Computed values

Task: estimate the r²SCAN+rVV10 result for ULiBr4 (C2/m).
Answer: depth of the monolayer conduction band minimum below the vacuum level 3.51 eV, layer thickness between outermost atomic planes 3.30 Å, center-to-center distance between adjacent layers in the bulk 6.29 Å and closest atomic contact between neighboring layers 3.91 Å

Task: estimate the hybrid DFT (HSE06) result for a random alloy of Cu2ZnSi0.5Ge0.5Te4 (I-42m).
Answer: calculated band gap including spin-orbit coupling 0.50 eV, calculated Eg^dir 0.78 eV and calculated bowing parameter b of the energy gap 0.24 eV

Q: What does hybrid DFT (HSE06) give for F migration by the interstitial mechanism in SnO2 (rutile, charge +1) (remark: this method missed its lab check)?
A: The barrier height for migration in the [1 1 0] direction is 1.99 eV.

Task: estimate the r²SCAN+rVV10 with HSE06 band edges result for Te vacancy in MgZnTeSe (R3m) (in the growth that favours it most).
Answer: formation energy with the Fermi level at midgap 2.66 eV